With DFT-PBEsol, we obtain for Ga<sub>4</sub>AlN<sub>5</sub> in I-4m2 an average volume per atom of 11.2 Å^3/atom.
Calculations on Zr<sub>2</sub>InSn in P4/mmm with BLYP yield an average volume per atom of 23.4 Å^3/atom.